Computed values

Task: estimate the HSE result for Pt replacing Mo (PtMo) in molybdenite (MoS₂) (P6₃/mmc).
Answer: emission width at 300 K (electron capture at charge 0) 0.21 eV

Task: estimate the HSE result for Auᵢ diffusion in Ge (diamond-cubic, singly positive).
Answer: migration barrier (in all three dimensions) 0.16 eV

Task: estimate the r²SCAN result for the (011) facet of Ag₂SiO₃ (P2₁2₁2₁) (Ag-terminated, with half a plane of Ag and O beneath).
Answer: empty surface states below conduction bottom 0.31 eV and tensile surface stress averaged over directions -0.1 N/m

Q: What does r²SCAN give for the (001) facet of HfTi₃N (Pmn2₁) (terminated by half a plane of N, with HfTi₃ beneath)?
A: The work function is 4.48 eV.

Q: What does r2SCAN+U give for the (001) surface of NiNb2O6 (P42/mnm) (ending in half a plane of NiO2 over NbO2)?
A: The moment within spheres of topmost atoms (Ni) is 1.62 μB.

Q: What does r²SCAN give for the (101̄) facet of ordered SrSn₀.₅Ge₀.₅ (P2₁/m) (terminated by 2 Sr, with SnGe beneath)?
A: The work function is 1.90 eV.

Task: estimate the r²SCAN result for a neutral vacant La site (VLa) in La₂Rh₇ (R3̄m) (6c position, (x, y, z) = (0, 0, 0.35), lanthanum-rich environment).
Answer: unrelaxed formation energy 4.90 eV and change of net moment 0.0 μB

Q: What does r²SCAN give for the (010) surface of SrRh2(P2O7)2 (P-1) (ending in half a plane of SrRh over O, from the bulk band edges)?
A: The electron affinity is 2.66 eV.

Q: What does r2SCAN with HSE06 band edges give for Na on Al's site in wurtzite AlN (P63mc) (in the growth that favours it most) (remark: further charges may be stable)?
A: The formation energy with Fermi level in mid gap is 3.39 eV.

Q: What does r2SCAN+rVV10 with HSE06 band edges give for a vacant As site (VAs) in Sr₄As₂O (I4/mmm) (remark: further charges may be stable)?
A: The unpaired electrons (charge +3) is 0.00, the unpaired electrons (charge +2) is 1 and the unpaired electrons (charge +1) is 0.00.

Task: estimate the HSE result for a vacant Ge site (VGe) in orthorhombic BaGe₂ (4c site (0.42, 0.25, 0.59)).
Answer: transition level above valence band (+2/+1) 0.12 eV, transition level below conduction band (+2/+1) 0.87 eV, transition level above valence band (+1/0) 0.41 eV, transition level below conduction band (+1/0) 0.58 eV, transition level above valence band (0/-1) 0.88 eV and transition level below conduction band (0/-1) 0.11 eV

Q: What does r²SCAN give for Ba5Cr5O14 (P-3m1)?
A: The net moment is 0.00 μB/atom.

Task: estimate the r²SCAN result for the (101) facet of Sr₄AlRuO₈ (Cmmm) (Sr₄AlRuO₈-terminated, with Sr₄AlRuO₈ beneath).
Answer: computed gap at face 0.45 eV

Q: What does r2SCAN with HSE06 band edges give for La replacing Ca (LaCa) in CaZr(SO₄)₃ (R3c) (remark: further charges may be stable)?
A: The unpaired electrons (charge +1) is 0.00 and the unpaired electrons (charge 0) is 1.

Q: What does r²SCAN give for the (100) facet of CaTaO₂N (Pmc2₁) (O-terminated, with Ta beneath, from the bulk band edges)?
A: The ionization energy is 5.59 eV.

Q: What does DD-RSH-CAM give for Li replacing Hg (LiHg) in ordered Hg₀.₂₅Cd₀.₇₅Se (Pmn2₁) (remark: further charges may be stable)?
A: The transition level above valence band (+1/-1) is 0.10 eV and the transition level below conduction band (+1/-1) is 1.46 eV.

Q: What does r2SCAN with HSE06 band edges give for Zn vacancy in CdZn7Se8 (F-43m) (site 4b at 0.5 0.5 0.5, in the growth that favours it most)?
A: The formation energy with Fermi level in mid gap is 1.09 eV.

Q: What does HSE give for the (010) facet of Ba₂LaInTe₅ (Cmc2₁) (Te-terminated, with Te beneath, from the bulk band edges)?
A: The ionization energy is 5.97 eV.

Q: What does HSE give for Ta at an interstitial site (Taᵢ) in m-ZrO₂ (remark: further charges may be stable)?
A: The transition level above valence band (+2/+1) is 4.03 eV and the transition level below conduction band (+2/+1) is 1.22 eV.

Q: What does r2SCAN with HSE06 band edges give for C on N's site in In2AlN3 (Cmc21) (site 8b at 0.15 0.18 0.6, in equilibrium with the phases into which the crystal would decompose)?
A: The formation energy with Fermi level in mid gap is 3.58 eV.

Task: estimate the r²SCAN result for the (001) facet of La₄IrPtAu₂ (P2/m) (terminated by 2 La, with IrPt beneath and, on the other side, terminated by 2 Au, with 2 La beneath).
Answer: mean surface energy 0.86 J/m² and mean tensile surface stress averaged over directions 0.3 N/m

Task: estimate the r2SCAN+rVV10 result for a disordered solid solution of Pb₀.₇₅Fe₀.₂₅S (Fm3̄m) (remark: The cell didn't keep the structure that is given, since its atoms lie 0.40 Å (rms) from their sites and it was strained by 4%, so its values are those of a distorted form).
Answer: mixing energy 65.3 meV/atom, interaction parameter 0.696 eV per shared site, density 6.83 g/cm³ and volume above Vegard's law 6.8 %

Q: What does HSE give for N on Al's site in Al17O21N3 (P1) (site 1a at 0.74 0.37 0.51) (remark: further charges may be stable)?
A: The transition level above valence band (+1/0) is 0.90 eV, the transition level below conduction band (+1/0) is 4.96 eV, the transition level above valence band (0/-1) is 3.11 eV, the transition level below conduction band (0/-1) is 2.75 eV, the transition level above valence band (-1/-2) is 3.63 eV and the transition level below conduction band (-1/-2) is 2.24 eV.

Task: estimate the r2SCAN+rVV10 with HSE06 band edges result for Dy replacing Ca (DyCa) in Ba₂CaAl₂P₄ (C2/m) (at the allowed chemical potentials that minimize its formation energy).
Answer: formation energy with Fermi level at valence band top (charge +1) -0.73 eV and formation energy with Fermi level at valence band top (charge 0) 0.27 eV

Task: estimate the r²SCAN result for the (0001) surface of Y5Sn3 (P63/mcm) (ending in 2 Y over Y3Sn3).
Answer: work function 2.48 eV

Task: estimate the r2SCAN+rVV10 result for the (001) facet of RbBiSiS₄ (P2₁/c) (Rb-terminated, with S beneath, from the bulk band edges).
Answer: electron affinity 1.89 eV

Task: estimate the r²SCAN result for the (101) surface of YRu2Ge2 (I4/mmm) (ending in Ge over Ru).
Answer: tensile surface stress averaged over directions 1.9 N/m

Q: What does r2SCAN with HSE06 band edges give for In on Si's site in Fe2TiSi (Fm-3m)?
A: The transition level above valence band (0/-1) is 0.00 eV and the transition level below conduction band (0/-1) is 1.93 eV.

Q: What does HSE give for the (101̄) facet of Ba₂Cu₂ThS₅ (C2/m) (terminated by half a plane of Cu, with S and S beneath, from the bulk band edges)?
A: The electron affinity is 3.71 eV.

Task: estimate the RPA+ on HSE06's orbitals result for O vacancy hopping in YOF (rhombohedral, doubly positive) (remark: not checked against measurements).
Answer: migration barrier (one hop, over the shortest distance, 2.78 Å) 0.88 eV

Task: estimate the r2SCAN with HSE06 band edges result for O replacing P (OP) in BeSnAsP (I2₁2₁2₁) (remark: further charges may be stable).
Answer: unpaired electrons (charge +1) 0.00, unpaired electrons (charge -1) 0.00 and unpaired electrons (charge -2) 1

Q: What does r²SCAN give for As on Si's site next to C on Si's site in zinc-blende SiGe (F-43m) (an ordered alloy) (remark: As_Si–C_Si(+1) can rearrange into a lower defect; at or just beyond a band edge in HSE06)?
A: The transition level above valence band (+1/0) is 0.80 eV.